Computed values

When polar orthorhombic (Pca21) HfO2 with Ti on 6.25% of the cation sites ((001) film at -1% biaxial strain, one quasi-random Hf30Ti2O64 cell) is calculated with PBEsol (remark: not checked against measurements), the mean static permittivity (at fixed strain) is 23.2, the static permittivity normal to the film (at fixed strain) is 23.3, the mean optical permittivity is 5.30, the static permittivity along the long axis a (at fixed strain) is 20.8, the static permittivity along b (at fixed strain) is 25.6 and the static permittivity along the polar axis c (at fixed strain) is 23.3.

We ran HSE06 on ZrO2:Co (6.25 cat%) in the monoclinic P21/c phase with compensating V_O on 3.12% of sites (σ = 0, single SQS configuration, Zr30Co2O62) and found that its mean static permittivity (at fixed strain) is 18.8, its lowest principal static permittivity (at fixed strain) is 16.2, its middle principal static permittivity (at fixed strain) is 19.7 and its highest principal static permittivity (at fixed strain) is 20.6.

We ran LDA on polar orthorhombic (Pca21) Hf0.5Zr0.5O2 with Sc on 3.12% of the cation sites and Ta on 3.12% of the cation sites (stress-free, one quasi-random Hf15Zr15ScTaO64 cell) and found that its mean static permittivity (at fixed strain) is 22.9, its static permittivity along the long axis a (at fixed strain) is 20.3, its static permittivity along b (at fixed strain) is 25.3 and its static permittivity along the polar axis c (at fixed strain) is 23.2.

We ran LDA on tetragonal (P42/nmc) ZrO2 with La on 6.25% of the cation sites and compensating vacancies on 1.56% of the O sites (clamped to the polar phase's (111) plane at +2% biaxial strain, in its own lowest orientation, one quasi-random Zr30La2O63 cell) (remark: the same calculation in r2SCAN+rVV10 missed its lab check; the tetragonal cell is distorted, and is tetragonal only on average) and found that its mean static permittivity (at fixed strain) is 35.7, its static permittivity normal to the film (at fixed strain, with its fourfold axis at about 55° to the film's normal) is 27.9, its lowest principal static permittivity (at fixed strain) is 22.6, its middle principal static permittivity (at fixed strain) is 32.6 and its highest principal static permittivity (at fixed strain) is 51.8.

We ran LDA on HfO2:Si (polar orthorhombic, Pca2_1) with Si on 3.12% of cation sites and 3.12% of O sites vacant, the vacancies uncompensated (σ = 0, single SQS configuration, Hf31SiO62) (remark: not checked against measurements) and found that its mean static permittivity (at fixed strain) is 21.7, its mean optical permittivity is 5.65, its static permittivity along the long axis a (at fixed strain) is 19.5, its static permittivity along b (at fixed strain) is 23.7 and its static permittivity along the polar axis c (at fixed strain) is 21.8.

When B1 MgO with 2 substitutional Ca on the Mg sublattice per 16-formula-unit supercell (one quasi-random cell, stress-free, space group Fmmm, pseudocubic axes a ≤ b ≤ c, single domain at 0 K and fixed strain) is calculated with r2SCAN+rVV10 with PBEsol's Born charges and ε∞ (remark: this method missed its lab check; r2SCAN+rVV10 misses the rise in permittivity seen in real (Be,Mg)O films), the mean static permittivity is 11.5, the static permittivity along a is 11.4, the static permittivity along b is 11.4 and the static permittivity along c is 11.6.

When 6.25% Si-substituted polar orthorhombic HfO2 (Pca21) with layer-by-layer dopant filling of adjacent cation planes normal to b (no external stress, supercell composition Hf30Si2O64) is calculated with r2SCAN (remark: the polar phase is strongly distorted; linear only in small fields), the mean static permittivity (at fixed strain) is 26.5, the static permittivity along the long axis a (at fixed strain) is 18.6, the static permittivity along b (at fixed strain) is 29.0 and the static permittivity along the polar axis c (at fixed strain) is 31.8.

When aluminum- and tantalum-doped TiO2 anatase (2 Al and 2 Ta in place of titanium in 8 formula units) (most stable configuration found, cell and ions fully relaxed, C222 symmetry, ideal anatase axes (a ≤ b), single-domain response at fixed strain, T = 0 K) is calculated with LDA (remark: the same calculation in r2SCAN+rVV10 missed its lab check), the mean static permittivity is 26.0, the static permittivity along a is 29.3, the static permittivity along b is 29.3 and the static permittivity along c is 19.3.

We ran LDA on ZrO2 (polar orthorhombic Pca2₁) doped with B on 12.5% of the cation sublattice and charge-balanced by vacancies on 3.12% of O sites (σ = 0, single SQS configuration, Zr28B4O62) (remark: the polar phase is strongly distorted) and found that its mean static permittivity (at fixed strain) is 23.9, its static permittivity along the long axis a (at fixed strain) is 19.8, its static permittivity along b (at fixed strain) is 23.1 and its static permittivity along the polar axis c (at fixed strain) is 28.8.

We ran LDA on lanthanum- and fluorine-doped tetragonal Hf0.5Zr0.5O2 (space group P42/nmc) with La on 3.12% of the cation sites and F on 1.56% of the anion sites (σ = 0, single SQS configuration, Zr16Hf15LaO63F) (remark: the same calculation in r2SCAN+rVV10 missed its lab check; functionals disagree widely) and found that its mean static permittivity (at fixed strain) is 46.7, its lowest principal static permittivity (at fixed strain) is 20.4, its middle principal static permittivity (at fixed strain) is 58.5 and its highest principal static permittivity (at fixed strain) is 61.1.

When polar orthorhombic (Pca21) ZrO2 with Mg on 6.25% of the cation sites and compensating vacancies on 3.12% of the O sites ((111) film at 0% biaxial strain, one quasi-random Zr30Mg2O62 cell) is calculated with PBEsol (remark: not checked against measurements; linear only in small fields), the mean static permittivity (at fixed strain) is 28.7, the static permittivity normal to the film (at fixed strain) is 29.6, the static permittivity along the long axis a (at fixed strain) is 21.6, the static permittivity along b (at fixed strain) is 27.4 and the static permittivity along the polar axis c (at fixed strain) is 36.9.

When perovskite LaAlO3 ((110) film at +2% biaxial strain, space group C2/c, pseudocubic axes a ≤ b, single domain at 0 K and fixed strain) is calculated with r2SCAN+rVV10 with PBEsol's Born charges and ε∞ (remark: not checked against measurements), the mean static permittivity is 28.9, the static permittivity normal to the film is 26.0, the static permittivity along a is 27.5, the static permittivity along b is 27.5 and the static permittivity along c is 31.7.

When Hf0.5Zr0.5O2:Cd (9.38 cat%) in the monoclinic P21/c phase with compensating V_O on 4.69% of sites (σ = 0, single SQS configuration, Zr15Hf14Cd3O61) is calculated with LDA, the mean static permittivity (at fixed strain) is 18.6, the lowest principal static permittivity (at fixed strain) is 16.3, the middle principal static permittivity (at fixed strain) is 19.1 and the highest principal static permittivity (at fixed strain) is 20.4.

We ran PBEsol on silicon and titanium co-doped tetragonal-phase HfO2 (P42/nmc), at 3.12% and 3.12% of cation sites, respectively (σ = 0, single SQS configuration, Hf30SiTiO64) (remark: the same calculation in r2SCAN+rVV10 missed its lab check; the tetragonal cell is distorted, and is tetragonal only on average) and found that its mean static permittivity (at fixed strain) is 37.2, its lowest principal static permittivity (at fixed strain) is 20.7, its middle principal static permittivity (at fixed strain) is 42.0 and its highest principal static permittivity (at fixed strain) is 48.8.

When Sc-doped, O-deficient tetragonal HfO2 (P42/nmc) with Sc on 12.5% of cation sites and compensating vacancies on 3.12% of O sites (epitaxial constraint: polar phase (001), biaxial strain -2%, orientation of lowest energy for this phase, 1 SQS, Hf28Sc4O62) is calculated with PBEsol (remark: the same calculation in r2SCAN+rVV10 missed its lab check; the tetragonal cell is distorted, and is tetragonal only on average), the mean static permittivity (at fixed strain) is 34.1, the static permittivity normal to the film (at fixed strain, with its fourfold axis along the film's normal) is 21.1, the lowest principal static permittivity (at fixed strain) is 21.0, the middle principal static permittivity (at fixed strain) is 36.8 and the highest principal static permittivity (at fixed strain) is 44.3.

When monoclinic P21/c Hf0.5Zr0.5O2 doped with 6.25% Si on the cation sites (epitaxial constraint: polar phase (001), biaxial strain -2%, orientation of lowest energy for this phase, 1 SQS, Hf15Zr15Si2O64) is calculated with PBEsol (remark: not checked against measurements; the monoclinic phase is strongly distorted), the mean static permittivity (at fixed strain) is 19.6, the static permittivity normal to the film (at fixed strain, with its long axis along the film's normal and its twofold axis in the film's plane) is 17.8, the mean optical permittivity is 5.04, the lowest principal static permittivity (at fixed strain) is 17.0, the middle principal static permittivity (at fixed strain) is 18.5 and the highest principal static permittivity (at fixed strain) is 23.2.